According to r2SCAN+rVV10, pyrochlore La2Zr2O7 (110)/bcc Mo (110) (remark: this method missed its lab check) has a zero-frequency relative permittivity of the film in the normal direction of 28.2.
At the r2SCAN+rVV10 level, cubic SrF2 (111)/ML HfS2 (remark: this method missed its lab check) shows a zero-frequency relative permittivity of the film in the normal direction of 6.40.